compound; symmetry; system; functional; cell volume per atom [Å^3/atom]
Cd₂ZnS₂Se; #44; uniaxial strain ε = -3.6% along [010]; GGA-PBEsol; 23.6
KAgH₂O₂; #38; at 6 GPa; GGA-PBE; 11.8
HfNbCN; #5; -; GGA-PBEsol; 11.3
TaNbCN; #6; uniaxial strain ε = +3% along [100]; GGA-PBE; 13.8